Computed values

Formula	Space group	Case	Theory	Remark	Result
reaction PhEt* → cyclo[C(CHCH3)CHCHCHCHCH]* + H* on Mo(110)	-	PhEt: ethylbenzene	RPBE//rev-vdW-DF2	-	barrier height from the adsorbed reactant to the transition state 0.37 eV; transition-state energy referenced to the vapour-phase reactant -0.43 eV
InGaZnO4	P2/m	N_i, no cation disorder, net spin moment per supercell 0 μB in charge state +5 and 1 μB in charge state +4	HSE06 hybrid DFT	one charge is never the lowest (negative U); an unsure charge correction	(5+/4+) thermodynamic transition level above the valence band edge 0.27 eV; (5+/4+) thermodynamic transition level below the conduction band edge 2.75 eV
the reaction NH2N* → NH2* + N* on N-terminated ε-TaN(10-11)	-	-	harmonic transition-state theory on rev-vdW-DF2	this method missed its lab check on barriers	decadic logarithm of the forward rate coefficient in s⁻¹ at 200 °C 9.6; decadic logarithm of the forward rate coefficient in s⁻¹ at 300 °C 10.3; decadic logarithm of the forward rate coefficient in s⁻¹ at 400 °C 10.8; base-10 logarithm of the per-site reverse rate constant in s⁻¹ at 300 °C and unit coverages -9.4
K3Au5In	Imma	r2SCAN-relaxed structure, a < c < b	r2SCAN with spin–orbit coupling + Boltzmann transport with a constant mean free path	the same calculation in r2SCAN missed its lab check	apparent carrier density 1/(e·abs(⟨RH⟩)) at 295 K 0.381 ×10²² cm⁻³; Hall mobility at 295 K normalized to a 1 nm mean free path 4.03 cm²/(V s)
CpH adsorbed on Al-terminated θ-CuAl2(001)	-	-	detailed balance with unit sticking on optB88-vdW//rev-vdW-DF2	the same calculation in rev-vdW-DF2 missed its lab check on binding energies	base-10 logarithm of the desorption rate constant in s⁻¹ at 200 °C 1.8; base-10 logarithm of the desorption rate constant in s⁻¹ at 300 °C 4.6; base-10 logarithm of the desorption rate constant in s⁻¹ at 400 °C 6.5
vapor-phase ligand metathesis of TaF5 with SiCl4 giving TaClF4 and SiCl3F	-	-	ωB97X-D3(BJ)	-	ΔS‡ (298 K, 1 bar, singlet path, vs. separated reactants) -165.7 J/(mol K); ΔZPE‡ (singlet, relative to separated reactants) 2.6 kJ mol⁻¹
zinc- and silicon-codoped wurtzite AlN, with 8.33% and 8.33% of cation sites occupied, respectively	-	σ = 0, Al40Zn4Si4N48 SQS (one configuration), lowest path found for P reversal of 48 f.u., no constraint on the path	HSE06 on r2SCAN+rVV10 geometries	not checked against measurements	polarization switching barrier 86.6 meV per formula unit
the fcc Cu(111) / 1 atomic plane of bcc Mo(110) / fcc Cu(111) junction	-	listed from the bottom up, matched at 10:8:10 surface cells, strained by up to 1.1%, each crystal's close-packed rows turned from the last one's by 6° then 6°, the two leads aligned	r2SCAN meta-GGA	this method missed its lab check; an idealized interface	adhesion energy per unit area between the Mo and the upper Cu 3.84 J/m^2
O-transfer channel of the gas-phase RhCl(CO) + N2O reaction leading to RhOCl(CO) + N2	-	-	ωB97M-V//ωB97X-D3(BJ)	this method missed its lab check on transition metals' reaction enthalpies	heat of reaction ΔH at 298 K -122.1 kJ mol⁻¹; Gibbs free energy change for the reaction at 100 °C and 1 bar -130.0 kJ mol⁻¹; Gibbs free energy change for the reaction at 200 °C and 1 bar -132.5 kJ mol⁻¹; Gibbs free energy change for the reaction at 300 °C and 1 bar -135.1 kJ mol⁻¹; Gibbs free energy change for the reaction at 400 °C and 1 bar -137.8 kJ mol⁻¹
interstitial O in amorphous In-Ga-Zn-O with an In:Ga:Zn atomic ratio of 3:1:2	-	at a site where it rests at charge 0 as a peroxide ion, with O bonded to In at 2.12 Å, In at 2.20 Å, and O bonded to Zn at 2.03 Å, In at 2.19 Å, In at 2.27 Å, Fermi level at the conduction band minimum, against ½O2	r2SCAN meta-GGA	a learned potential made the glass; not checked against measurements, and a related check on crystals missed; a single hole may be bound too weakly; one site in one model	defect formation energy, q = -1 0.10 eV
C guest atom in an interstitial hole of the asymmetric 22° (10 -9 -1 7)/(5 -11 6 7) grain boundary of A3 (hcp) Ru	-	MLIP stability rank 31/101 (rank 1 most stable), solute coverage 0.84 atoms/nm²	RPBE	not checked against measurements; the solute changed the boundary's structure	segregation energy E_seg, referenced to the lowest-energy site in bulk Ru (negative means segregation is favorable) -1.09 eV
gas-phase reaction Al(OiPr)3 + H2O → Al(OH)(OiPr)2 + iPrOH	-	-	r2SCAN-D4//PBE0-D3(BJ)	not checked against measurements	heat of reaction at 298 K (ΔH, negative if exothermic) 1.2 kJ mol⁻¹